{"formula": "monoclinic ZrO2", "sg": "P2_1/c", "case": "defect pair of F at an interstitial site and F substituting for O, charge +1, spin 1/2, on the O site with 3 Zr at a mean 2.09 Å, about C1 symmetry, nucleus: O with 3 Zr at 2.06 to 2.16 Å, 2.45 Å from the atom with the most spin", "xc": "HSE06", "¹⁷O Fermi contact term [MHz]": -21.5, "¹⁷O anisotropic HFCC A_aniso (A∥ = A_iso + 2A_aniso) [MHz]": -16.5, "¹⁷O nuclear quadrupole coupling e²Qq/h [MHz]": -1.25, "electric field gradient asymmetry parameter": 0.67, "N↑ − N↓ in the atom's Voronoi cell [electrons]": 0.095, "integrated s spin density inside the atomic PAW sphere [electrons]": 0.003}
{"formula": "monoclinic HfO2", "case": "defect pair of Sc substituting for Hf and La substituting for Hf, charge -1, spin 1/2, about C1 symmetry, nucleus: O with 3 Hf at 2.04 to 2.13 Å, 4.88 Å from the atom with the most spin", "xc": "DD-PBE0 on HSE06 geometries", "remark": "this charge is never the stable one", "¹⁷O Fermi contact term [MHz]": -3.11, "¹⁷O anisotropic HFCC A_aniso (A∥ = A_iso + 2A_aniso) [MHz]": -2.92, "¹⁷O nuclear quadrupole coupling e²Qq/h [MHz]": 0.70, "N↑ − N↓ in the atom's Voronoi cell [electrons]": 0.016}
{"formula": "alpha-Al2O3", "sg": "R-3c", "case": "N on O's site next to Si on Al's site, charge +1, spin 1/2, about C1 symmetry, nucleus: O with 4 Al at 1.85 to 2.02 Å, 2.69 Å from the atom with the most spin", "xc": "r2SCAN on HSE06 geometries", "remark": "in a test radical the isotropic part was over 25% off the all-electron value", "¹⁷O Fermi contact term [MHz]": -11.9, "¹⁷O anisotropic HFCC A_aniso (A∥ = A_iso + 2A_aniso) [MHz]": -6.38}
{"formula": "HfZrO4", "sg": "Pc", "case": "Fe on Hf's site, polar orthorhombic phase, Hf and Zr in alternate (001) planes, charge +1, spin 5/2, about C1 symmetry, nucleus: O with 1 Fe at 1.86 Å and 2 Zr at 2.10 to 2.25 Å, 1.86 Å from the atom with the most spin", "xc": "HSE06", "remark": "a lower, rearranged state exists", "¹⁷O Fermi contact term [MHz]": -6.29, "¹⁷O anisotropic HFCC A_aniso (A∥ = A_iso + 2A_aniso) [MHz]": 2.93, "¹⁷O nuclear quadrupole coupling e²Qq/h [MHz]": -5.71, "electric field gradient asymmetry parameter": 0.54, "N↑ − N↓ in the atom's Voronoi cell [electrons]": 0.040, "integrated s spin density inside the atomic PAW sphere [electrons]": 0.003}